Computed values

Task: estimate the DFT-PBEsol result for CsCl-type BeNi.
Answer: volume per atom 8.6 Å³ per atom